DFT results

At the r²SCAN + spin-orbit coupling level, RbTlO (C2/m) shows a SOC-corrected r2SCAN band gap of 1.58 eV. According to r²SCAN+rVV10, LaMgBi2 (P4/nmm) has a mean net atomic charge of La from Bader analysis of 1.38 e, a mean net atomic charge of Mg from Bader analysis of 1.46 e and a mean net atomic charge of Bi from Bader analysis of -1.42 e. At the r2SCAN meta-GGA level, Ti4GaC2P (P-6m2, no. 187) shows an interband ε2 at 0.5 eV of 33, an interband ε2 at 0.75 eV of 19, an interband ε2 at 1 eV of 16, an interband ε2 at 1.25 eV of 23, an interband ε2 at 1.5 eV of 22 and an interband ε2 at 2 eV of 18. At the r²SCAN shifted to the HSE06 gap + spin-orbit coupling level, KPbBrF2 (Cmcm, no. 63) shows a refractive index n (λ → ∞) of 1.83, an optical permittivity ε_opt of 3.35, a refractive index n (λ = 589 nm) of 1.88, an optical anisotropy Δn in the long-wavelength limit of 0.036, a 589 nm birefringence of 0.044 and an Abbe number Vd of 23. According to r2SCAN meta-GGA, LaCu2AlSn (P4/nmm, no. 129) has a product of resistivity and electron mean free path along the least favourable axis of 21.0 ×10⁻¹⁶ Ω m². According to r2SCAN meta-GGA, La12Ir6Sn (Im-3, no. 204) has a volume per atom of 30 A^3/atom. At the r2SCAN meta-GGA level, SrMgPdGa (R3m) shows a spectral width of the indefinite-permittivity range of 0.00 eV and an average interband contribution to Im(ε) in the 800–2500 nm range of 29. At the r2SCAN meta-GGA level, WFe2Ir (I-4m2, no. 119) shows a volume per atom of 13 A^3/atom. According to r²SCAN+rVV10 shifted to the HSE06 gap, Cs3Y2I9 (P63/mmc) has an ordinary-ray index of refraction at a wavelength of 589 nm of 2.03 and a RI at 589 nm (along c) of 2.02. At the HSE06 hybrid DFT level, SrAg2CoF8 (P1, no. 1) shows a calculated energy gap of 2.1 eV. At the r²SCAN+rVV10 level, Tl4TiSe4 (P21/c) shows a ΔHf of -0.8 eV atom⁻¹. At the r²SCAN+U level, Sc2CrVO6 (R3, no. 146) shows an electron DOS mass mde of 29 m_0, an effective density of states in the conduction band at 300 K of 3.9e+21 cm^-3, a CB1–CB2 separation within the CBM spin channel of 0.64 eV, an effective mass (holes) of 33 m_0, a hole density-of-states effective mass of 24 m_0 and an effective density of states in the valence band at 300 K of 3e+21 cm^-3. At the r2SCAN meta-GGA level, Sr2ZnGe3 (P63/mmc, no. 194) shows an absorption cross section per unit volume of a small sphere in water from 400 to 700 nm of 11 μm²/μm³ and an absorption cross section per unit volume of a small sphere in water from 700 to 1350 nm of 2.2 μm²/μm³. According to r²SCAN+rVV10, SnSiS3 (P21/c, no. 14) has a mean net atomic charge of Sn from Bader analysis of 1.13 e, a mean net atomic charge of Si from Bader analysis of 2.68 e and a mean net atomic charge of S from Bader analysis of -1.27 e. According to r²SCAN+U, Ca2YMoO6 (P21/c, no. 14) has a number of 4d electrons per yttrium atom in filled states of 1.3, an occupied Y 4d band centre relative to the VBM of -4.18 eV, a number of 4d electrons per molybdenum atom in filled states of 3.5, an occupied Mo 4d band centre relative to the VBM of -5.08 eV, a number of 2p electrons per oxygen atom in filled states of 5.1 and an occupied O 2p band centre relative to the VBM of -3.62 eV. According to r2SCAN meta-GGA, In3SnO6 (R-3, no. 148) has a number of 5p electrons per tin atom in filled states of 0.9, a centroid of the occupied Sn 5p PDOS (EF = 0) of -7.41 eV, a number of 2p electrons per oxygen atom in filled states of 4.9 and a centroid of the occupied O 2p PDOS (EF = 0) of -6.20 eV.